First-principles data

With DFT-PBEsol, we obtain for a neutral Ge vacancy in W5Ge3 in P63/mcm (32-atom cell) a density of states within about 0.4 eV of the Fermi energy of 0.649 states/eV per atom.

With DFT (r2SCAN), we obtain for germanium-site tin (Sn_Ge) in SiGe in Iba2 (1-in-16 replacement) a density of states within about 0.4 eV of the Fermi energy of 0.114 states/eV per atom.

With DFT (LDA), we obtain for silicon-site bismuth (Bi_Si) (site 1 of 2) in G-phase Ni16Ta6Si7 (1-in-7 replacement) a density of states within about 0.4 eV of the Fermi energy of 0.726 states/eV per atom.

Calculations on iron-site platinum (Pt_Fe) (12-fold site) in Fe2As in P4/nmm (1-in-16 replacement) with r2SCAN+rVV10 yield a density of states within about 0.4 eV of the Fermi energy of 0.564 states/eV per atom, a spin polarisation in the vicinity of the Fermi level of -32.52 %, a net spin magnetic moment per cell of 41.93 Bohr magnetons and a max. atomic spin moment ms of 3.001 Bohr magnetons.

Calculations on tellurium-site antimony (Sb_Te) (site 3 of 6) in TiZrSeTe3 in Pm (doped with 8.33% antimony) with PBE+D3(BJ) yield a density of states within about 0.4 eV of the Fermi energy of 0.436 states/eV per atom.

With LAK, we obtain for silicon-site germanium (Ge_Si) (next to 6 Co and 3 Ti) in CoTiSi in P-62m (doped with 11.1% germanium) a density of states within about 0.4 eV of the Fermi energy of 0.626 states/eV per atom.

With DFT-PBE, we obtain for MoIn in Pm-3m a density of states within about 0.4 eV of the Fermi energy of 1.194 states/eV per atom, a GH of 43.89 GPa, a Hill-averaged Young's modulus of 119.7 GPa and a mixing energy relative to Mo and In in the Im-3m structure of 599.4 meV per atom.

With DFT-PBE, we obtain for CoNi3GeSi3 in Pm a density of states within about 0.4 eV of the Fermi energy of 0.306 states/eV per atom.

With DFT-PBE, we obtain for silicon-site tin (Sn_Si) (site 4 of 6) in NiIrSi2 in Pmm2 (doped with 16.7% tin) a density of states within about 0.4 eV of the Fermi energy of 0.350 states/eV per atom.

With DFT-PBE, we obtain for WC-type NbN a density of states within about 0.4 eV of the Fermi energy of 0.127 states/eV per atom.

Calculations on MoW3B8 in P3m1 with DFT-PBE (remark: doubtful: the average over energy may be far from the value at the Fermi level itself, and can even change the other way) yield a density of states within about 0.4 eV of the Fermi energy of 0.273 states/eV per atom.

With SCAN, we obtain for ReNbSi in P-62m a density of states within about 0.4 eV of the Fermi energy of 0.532 states/eV per atom.